Relaxed structures from a DFT study of an extra H atom in amorphous TaC

They can include metastable forms, forms that only their symmetry keeps from distorting, and reference structures, such as a clean host or a free molecule. Many lattices were held, and may come from another functional. Learned potentials proposed many of the starting structures, and made any amorphous part.

A cell of the glass with one added H atom (56 C, 1 H and 56 Ta atoms), relaxed in r2SCAN:
113
Lattice="11.1527 -0.0634 0.2168 -0.0593 11.1274 -0.2813 0.2111 -0.2767 11.0504" pbc="T T T"
Ta 1.997 9.78 -0.059
Ta 2.603 3.188 0.275
C 3.382 5.89 0.321
C 10.967 8.492 0.316
Ta 7.976 3.918 0.429
Ta 9.825 6.591 0.352
Ta 11.091 0.699 0.713
Ta 5.273 2.317 0.697
Ta 8.034 1.102 0.824
Ta 4.203 7.952 0.77
C 0.616 2.758 1.11
Ta 5.606 10.436 1.082
Ta 5.193 5.146 1.215
Ta 9.104 9.487 1.313
C 2.82 5.172 1.44
C 2.232 8.191 1.513
C 9.943 4.629 1.557
Ta 7.08 7.434 1.622
C 1.006 10.868 1.616
C 3.54 2.12 1.851
Ta 0.843 4.855 2.22
C 6.378 1.217 2.252
C 7.089 5.189 2.281
Ta 0.232 8.09 2.285
C 9.347 0.445 2.387
C 9.207 7.476 2.382
C 7.138 9.418 2.427
C 5.068 7.119 2.467
Ta 1.645 1.724 2.737
Ta 9.897 2.593 2.679
Ta 2.551 9.977 2.814
Ta 6.887 3.144 3.192
Ta 3.654 3.937 3.161
Ta 8.884 5.458 3.183
Ta 2.996 7.112 3.298
Ta 4.598 1.104 3.439
Ta 10.534 10.734 3.501
Ta 5.347 9.095 3.641
Ta 7.534 0.101 3.731
C 0.856 6.532 3.662
C 1.643 3.611 3.819
Ta 5.91 6.073 4.095
Ta 8.341 8.411 4.163
C 2.597 0.654 4.311
C 11.036 1.601 4.28
C 8.898 3.499 4.266
C 3.213 8.862 4.474
C 4.957 2.917 4.578
C 3.824 5.686 4.716
C 5.613 -0.131 5.034
C 6.005 3.875 5.006
C 8.903 10.581 5.048
Ta 1.787 5.113 5.169
C 8.431 6.344 5.172
C 6.135 7.997 5.234
Ta 9.371 1.788 5.642
Ta 1.349 1.964 5.632
Ta 3.447 10.714 5.55
Ta 11.212 7.408 5.691
Ta 7.809 4.307 5.848
Ta 6.09 1.726 6.036
C 9.128 7.293 6.036
Ta 4.041 7.63 6.006
Ta 4.431 4.423 6.356
C 2.516 3.512 6.513
C 0.235 5.715 6.532
Ta 6.169 9.925 6.539
Ta 9.454 9.357 6.746
Ta 6.981 6.984 6.868
C 7.834 2.463 7.017
C 10.775 2.405 7.126
C 2.047 0.587 7.155
C 0.338 8.745 7.227
C 4.236 9.566 7.35
C 5.065 6.23 7.513
C 3.633 6.146 7.688
Ta 0.823 4.076 7.791
C 7.909 5.105 7.811
C 7.546 8.915 7.801
C 6.398 0.611 7.908
Ta 1.626 6.891 7.881
Ta 2.048 9.82 7.95
Ta 3.315 2.268 8.068
H 9.991 -0.175 8.209
Ta 9.826 6.024 8.244
Ta 0.549 1.22 8.472
Ta 9.173 3.199 8.475
Ta 6.369 2.681 8.785
Ta 4.204 7.998 8.845
C 8.617 8.881 8.782
Ta 8.116 0.006 9.098
C 2.498 3.862 9.329
C 0.454 5.727 9.346
Ta 5.016 -0.133 9.406
C 1.624 2.711 9.411
Ta 4.329 5.004 9.447
C 2.194 8.11 9.445
C 8.805 7.546 9.508
Ta 10.658 9.269 9.598
C 1.089 10.804 9.587
Ta 7.33 5.69 9.714
C 4.424 1.781 9.889
Ta 6.722 8.616 9.941
C 8.233 1.99 9.989
C 9.309 4.76 10.046
C 5.571 6.829 10.141
C 6.72 10.816 10.367
C 6.109 3.946 10.483
C 4.454 9.449 10.543
C 9.494 10.597 10.618
Ta 11.174 3.706 10.787
Ta 1.719 6.605 10.874
C 8.312 7.519 10.889

A cell of the glass with one added H atom (56 C, 1 H and 56 Ta atoms), relaxed in r2SCAN:
113
Lattice="11.0923 0.0934 0.0204 0.0933 11.0498 0.0269 0.0204 0.0267 11.0192" pbc="T T T"
Ta 7.138 5.033 0.136
C 8.484 0.201 0.436
C 7.122 2.726 0.355
Ta 1.973 9.685 0.536
C 6.041 9.848 0.62
Ta 10.095 4.314 0.65
Ta 0.931 6.856 0.851
Ta 8.955 7.134 1.131
C 3.747 8.189 1.076
Ta 10.15 9.825 1.164
Ta 0.711 1.492 1.273
C 5.504 5.393 1.365
Ta 5.976 7.636 1.454
C 2.54 5.549 1.575
C 2.413 0.194 1.755
Ta 8.876 2.057 1.802
Ta 3.59 1.974 1.914
Ta 4.364 10.168 1.947
C 5.43 0.987 2.124
C 8.114 4.418 2.064
C 10.582 6.047 2.122
C 0.947 8.656 2.105
Ta 7.205 10.634 2.249
Ta 6.377 2.975 2.405
C 10.76 3.235 2.478
C 10.533 0.472 2.617
C 8.976 8.747 2.708
Ta 4.131 4.811 2.845
C 7.717 7.99 2.851
Ta 3.018 7.539 2.964
Ta 1.24 4.74 3.125
Ta 6.917 5.83 3.308
C 4.987 6.802 3.442
C 9.433 0.649 3.474
Ta 1.686 10.148 3.53
C 2.608 3 3.581
Ta 9.568 4.693 3.583
Ta 10.895 7.709 3.688
C 3.982 9.563 3.865
Ta 4.946 0.556 4.295
C 3.164 1.93 4.33
Ta 10.966 2.086 4.268
C 5.729 4.092 4.279
Ta 6.076 8.452 4.376
C 6.921 10.552 4.364
C 2.826 5.478 4.453
C 1.72 8.285 4.619
Ta 8.938 9.87 4.626
Ta 7.987 1.498 4.739
C 6.14 2.735 4.677
C 10.888 5.841 4.902
C 0.536 0.096 5.069
C 9.286 3.149 5.287
C 6.85 6.619 5.478
Ta 4.69 5.907 5.572
Ta 2.61 3.595 5.698
Ta 7.407 4.246 5.75
C 9.993 8.482 5.729
Ta 1.668 6.503 5.755
Ta 3.55 9.04 5.833
Ta 8.965 6.751 5.884
Ta 2.33 0.847 6.18
C 0.854 2.509 6.223
Ta 0.742 9.37 6.203
C 4.422 0.084 6.277
Ta 10.668 4.369 6.48
Ta 6.553 10.296 6.554
C 8.56 11.125 6.565
Ta 5.417 2.174 6.713
Ta 10.379 0.966 6.793
C 6.665 6.178 6.879
C 3.447 7.013 6.948
C 4.237 4.041 6.988
C 9.427 5.675 7.636
C 7.07 3.3 7.708
Ta 9.444 9.347 7.705
Ta 5.278 7.627 7.921
H 0.742 4.571 8.1
C 7.239 8.856 8.132
Ta 7.705 1.289 8.238
C 9.754 2.399 8.164
Ta 2.654 5.214 8.189
C 0.333 8.629 8.239
Ta 4.188 10.806 8.327
C 2.401 1.122 8.392
Ta 5.73 4.841 8.362
Ta 0.921 2.643 8.452
Ta 2.317 8 8.518
C 6.03 9.571 8.623
C 5.503 1.387 8.765
Ta 8.693 4.03 8.84
Ta 7.992 6.865 8.812
Ta 3.771 2.632 8.875
Ta 1.089 10.647 8.88
Ta 10.821 6.771 9.141
C 2.844 9.73 9.633
C 4.05 4.547 9.734
C 1.781 6.293 9.874
C 6.021 6.847 9.937
C 9.418 8.441 10.042
C 7.942 0.488 10.146
Ta 9.968 1.47 10.149
Ta 4.68 8.933 10.303
Ta 7.574 9.486 10.267
C 9.138 5.765 10.354
C 0.427 2.92 10.57
C 8.432 3.087 10.804
C 0.407 10.962 10.835
Ta 5.714 1.188 10.861
Ta 4.066 6.204 10.945
C 10.519 8.142 10.874
C 3.793 2.377 10.976
Ta 2.255 3.971 10.979

A cell of the glass with one added H atom (56 C, 1 H and 56 Ta atoms), relaxed in r2SCAN:
113
Lattice="11.2233 -0.0513 -0.0005 -0.0478 10.938 -0.0806 0.0015 -0.0796 11.1271" pbc="T T T"
C 8.494 1.943 0.106
Ta 1.581 2.789 0.089
C 1.745 9.236 0.107
Ta 7.254 3.979 0.265
C 8.82 9.13 0.319
C 5.808 0.311 0.414
C 0.437 1.134 0.383
C 4.845 8.462 0.434
Ta 0.764 5.65 0.53
C 10.894 10.843 0.561
Ta 4.426 1.972 0.766
Ta 10.904 8.657 0.771
Ta 3.729 4.902 0.962
Ta 6.184 6.844 1.126
C 8.038 8.14 1.06
C 11.104 3.606 1.205
Ta 2.932 7.819 1.452
Ta 1.886 0.012 1.647
Ta 7.205 1.274 1.585
C 7.914 5.433 1.653
C 2.869 2.912 1.916
C 5.973 2.968 1.86
Ta 10.345 1.601 2.048
Ta 5.035 9.938 2.165
C 2.057 5.871 2.271
Ta 9.671 4.498 2.431
Ta 8.409 9.786 2.505
C 4.82 6.133 2.563
C 3.323 1.729 2.668
Ta 1.36 3.922 2.805
C 2.986 9.617 2.833
C 10.322 8.586 2.852
Ta 8.584 7.028 2.989
Ta 6.343 4.618 3.167
C 6.672 0.157 3.317
Ta 0.389 7.005 3.338
C 0.697 0.974 3.399
C 9.492 2.823 3.634
Ta 5.292 1.992 3.754
Ta 3.339 5.755 4.02
Ta 5.852 7.503 4.019
C 10.071 5.79 4.187
Ta 2.595 0.342 4.251
C 7.917 8.528 4.265
Ta 10.791 10.166 4.339
Ta 8.233 1.225 4.446
C 4.556 4.068 4.442
C 6.994 3.01 4.567
C 7.248 5.898 4.738
Ta 3.066 8.615 4.725
Ta 11.109 2.293 4.912
C 1.601 3.827 4.87
C 1.734 6.905 5.086
Ta 5.889 10.408 5.097
Ta 8.612 4.201 5.154
C 7.141 8.673 5.424
C 4.52 7.003 5.514
C 1.345 9.869 5.469
C 4.603 3.197 5.556
C 9.95 0.684 5.67
Ta 8.986 7.12 5.864
Ta 5.598 5.148 5.995
Ta 0.354 5.316 5.976
C 4.032 10.531 5.975
C 1.788 3.142 6.055
C 9.964 8.979 6.245
C 7.359 0.52 6.445
Ta 0.574 8.118 6.549
Ta 3.49 1.761 6.609
Ta 6.43 2.436 6.631
C 10.207 3.644 6.741
C 9.595 5.063 6.982
Ta 3.051 6.853 7.021
Ta 5.903 7.839 7.066
Ta 8.14 9.707 7.139
Ta 11.09 10.747 7.161
Ta 9.154 1.776 7.279
Ta 2.65 9.893 7.399
C 1.186 6.234 7.831
C 7.9 7.464 7.77
C 1.825 0.849 7.897
Ta 0.769 2.672 7.933
C 4.228 5.354 7.999
Ta 5.448 10.588 8.031
C 5.115 1.938 8.159
H 7.636 2.496 8.224
Ta 7.785 5.178 8.194
C 5.631 5.864 8.153
C 4.223 8.571 8.361
C 0.54 9.207 8.403
Ta 10.672 5.477 8.85
C 10.439 1.233 8.959
C 7.422 10.405 9.045
Ta 2.465 4.812 9.145
C 8.201 7.135 9.063
Ta 3.412 1.44 9.325
Ta 5.225 3.936 9.282
Ta 1.427 7.706 9.53
C 0.612 4.037 9.733
Ta 0.981 10.802 9.749
Ta 6.741 1.497 9.769
Ta 4.508 6.886 9.827
C 8.83 4.524 9.889
Ta 3.636 9.571 10.244
Ta 9.183 0.033 10.327
C 5.03 0.276 10.314
Ta 10.077 2.948 10.384
C 3.54 3.322 10.423
C 10.869 6.955 10.428
C 2.656 6.229 10.751
Ta 8.853 6.485 10.847
C 5.623 5.305 10.902
Ta 6.754 9.38 10.898
